First-principles data

Calculations on the Fe3Co (100) surface in P4/nmm (7.0 Å thick) with HSE06 hybrid DFT yield a magnetic moment per atom of 2.7 Bohr magnetons per atom.
Calculations on the ZnInAsSe (11-20) surface in R3m (4.2 Å thick) with r2SCAN meta-GGA yield a surface energy per unit area of 0.4 J/m2.